r2SCAN gives HoK₃Si₂O₇ [P6₃/mcm] (temperature: 300 K) a lattice thermal conductivity (a) of 1.4 W/(m K), a lattice thermal conductivity (b) of 1.4 W/(m K) and a lattice thermal conductivity (c) of 1.6 W/(m K).
r2SCAN predicts that RbGe3TaO9 [P-6c2] (remark: signs depend on the cell's orientation) has a piezoelectric stress coefficient (e22) of -0.02 C/m².
r²SCAN+rVV10 and r²SCAN gives ZnCd₂Te₃ [Cc] a largest shear thickness coupling k2 of 0.2 %, a largest clamped film e31f of 0.07 C/m² and a largest harvesting figure of 0 GPa.
r2SCAN predicts that hexagonal Pd₂Ge [P-62m] (temperature: 300 K) has a frequency below which heat is carried (50%) of 43 cm-1 and a frequency below which heat is carried (90%) of 144 cm-1.
r²SCAN+rVV10 predicts that ZnMgSe₂ [P3m1] (temperature: 300 K) has a lattice thermal conductivity (a) of 14 W/(m K), a lattice thermal conductivity (b) of 14 W/(m K) and a lattice thermal conductivity (c) of 12 W/(m K).
HSE06 with spin–orbit coupling predicts that HgAg₂SiS₄ [Pmn2₁] has a undoped Seebeck coefficient with scattering by density of states (900 K) of -924 μV/K.
r2SCAN predicts that GaLiAs₂O₇ [C2] has a volume of 11.3 Å³/atom.
r²SCAN with spin–orbit coupling gives free carriers (electrons) in Bi₂CaO₆ [P4₂/mnm] (remark: The undoped crystal's own electrons and holes change the coefficient by 10 μV/K or more up to 10¹⁸ per cm³ at 300 K, up to 10¹⁹ at 600 K and up to 10¹⁹ at 900 K, and the second set's often at heavier doping and lower temperature too. Those values hang on the gap, and on giving electrons and holes the same relaxation time. r2SCAN usually makes a gap too narrow. HSE06 gives these bands a gap of 0.99 eV) a highest power factor over relaxation time (with a coefficient of at least 100 microvolt per K, 900 K) of 9.5 ×10¹⁰ W/(m K² s).